Computed values

When a-ZrO2 covered by crystalline HfYC2, with 2 interfacial O atoms per nm² is calculated with r2SCAN meta-GGA (remark: a learned potential made the glass), the Φm,vac (separated metal slab) is 4.294 eV and the work of separation W_sep without relaxation is 4.107 J/m2.

When a-Al2O3 covered by LuRh is calculated with r2SCAN meta-GGA (remark: a learned potential made the glass), the Φm,vac (separated metal slab) is 3.040 eV and the work of separation W_sep without relaxation is 2.951 J/m2.

We ran r2SCAN meta-GGA on a-Al2O3 covered by W3Sr (remark: a learned potential made the glass) and found that its Φm,vac (separated metal slab) is 2.549 eV and its work of separation W_sep without relaxation is 2.434 J/m2.

When a-HfO2 covered by crystalline Pt3Sc, with 7 interfacial O atoms per nm² is calculated with r2SCAN meta-GGA (remark: a learned potential made the glass), the Φm,vac (separated metal slab) is 4.620 eV and the work of separation W_sep without relaxation is 4.089 J/m2.